Computed values

sodium zinc vanadium oxide (Na2ZnV2O7) [P-421m] / G₀W₀@r2SCAN (with r2SCAN's spin-orbit coupling added) / calculated min. direct gap (G0W0, incl. SOC): 6.03 eV / calculated G₀W₀+SOC gap difference E_g(direct) − E_g(fundamental): 0.00 eV
bismuth selenochloride [Pnma] / G₀W₀@r2SCAN (with r2SCAN's spin-orbit coupling added) / calculated min. direct gap (G0W0, incl. SOC): 2.21 eV / calculated G₀W₀+SOC gap difference E_g(direct) − E_g(fundamental): 0.00 eV
Li2C2O4 [P21/c] / G₀W₀@r2SCAN / calculated min. direct gap (G0W0, incl. SOC): 7.36 eV / calculated G₀W₀+SOC gap difference E_g(direct) − E_g(fundamental): 0.15 eV
Mg2InSbN4 [Pc] / G₀W₀@r2SCAN (with r2SCAN's spin-orbit coupling added) / calculated min. direct gap (G0W0, incl. SOC): 2.62 eV / calculated G₀W₀+SOC gap difference E_g(direct) − E_g(fundamental): 0.00 eV
silver cadmium indium sulfide (AgCd2InS4) [Cm] / G₀W₀@r2SCAN (with r2SCAN's spin-orbit coupling added) / calculated min. direct gap (G0W0, incl. SOC): 1.30 eV / calculated G₀W₀+SOC gap difference E_g(direct) − E_g(fundamental): 0.00 eV
rubidium mercury telluride (Rb2HgTe2) [Ibam] / G₀W₀@r2SCAN (with r2SCAN's spin-orbit coupling added) / calculated min. direct gap (G0W0, incl. SOC): 2.45 eV / calculated G₀W₀+SOC gap difference E_g(direct) − E_g(fundamental): 0.12 eV
kesterite ZnAg2GeS4 / G₀W₀@r2SCAN (with r2SCAN's spin-orbit coupling added) / calculated min. direct gap (G0W0, incl. SOC): 2.20 eV / calculated G₀W₀+SOC gap difference E_g(direct) − E_g(fundamental): 0.00 eV
Ga2ZnGeN4 [Pmn21] / G₀W₀@r2SCAN (with r2SCAN's spin-orbit coupling added) / calculated min. direct gap (G0W0, incl. SOC): 3.41 eV / calculated G₀W₀+SOC gap difference E_g(direct) − E_g(fundamental): 0.00 eV